Simulation summary

Compound; System; Method; Remark; Binding energy (positive if bound) relative to interstitial H 9.1 Å into the In0.5Ga0.5As (Fermi level at the CBM of In0.5Ga0.5As) [eV]
O on As's site with added H near the interface of Al2O3 on As-terminated In0.5Ga0.5As(001); at a depth of 4.4 Å in In0.5Ga0.5As, measured from interface 1 between its upper As-terminated (001) face and Al2O3; HSE06 hybrid DFT; "one site in one model; includes a wider rearrangement of the stack; not checked against measurements"; 1.46